lithium sulphide (space group P42/mnm) by LDA+SOC => directionally averaged hole effective mass (harmonic mean) 0.809 m_e
Si2GeO6 (space group C222), at 5 GPa by PBE => atomic volume 14.3 Å³ per atom
SnGeSi2O8 (space group P2/m) by PBEsol => directionally averaged hole effective mass (harmonic mean) 1.312 m_e, shear modulus (VRH average) 145.5 GPa, Hill-averaged Young's modulus 366.9 GPa
InVSe4 (space group Pmn21), +1.6% biaxial strain in the (001) plane, other dimensions held by LDA (remark: doubtful: the average over energy may be far from the value at the Fermi level itself, and can even change the other way) => D(E) averaged from about 0.4 eV below to about 0.4 eV above E_F 0.601 states/eV per atom
iron nickel boride FeNi3B4 (space group Pm), applied [010]–[001] shear of +5.4% by PBEsol => total magnetic moment per atom 0.06 μ_B/atom
BiCdSbTe4, two-dimensional (2D) nanosheet by PBEsol => ionization energy 4.99 eV
PbSi5C6 (space group P3m1) by PET-MAD-S 1.6 (machine-learned potential) => lowest zone-center optical phonon frequency (negative if imaginary) 70.71 cm-1
mercury cadmium telluride Hg2CdTe3 (space group C2) by PBE => calculated bandgap 0.70 eV
yttrium scandium tantalum oxide YScTa2O8 (space group P2), +1.6% [010] uniaxial strain by HSE03 => calculated bandgap 5.50 eV
niobium tungsten molybdenum silicide NbW2MoSi8 (space group P2/m) by r2SCAN => D(E) averaged from about 0.4 eV below to about 0.4 eV above E_F 0.199 states/eV per atom
hafnium zirconium titanium nitride Hf2Zr3TiN6 (space group P3m1), biaxially strained by -1.2% in the (0001) plane by PET-OMAD-S (machine-learned potential) => energy relative to the unstrained structure 3.827 meV per atom, average of the two in-plane principal stresses (tension taken as positive) -4.588 GPa
alpha-PbO2-type titania, -1.5% [001] uniaxial strain by GFN1-xTB (tight binding) => lowest zone-center optical phonon frequency (negative if imaginary) 142.4 cm-1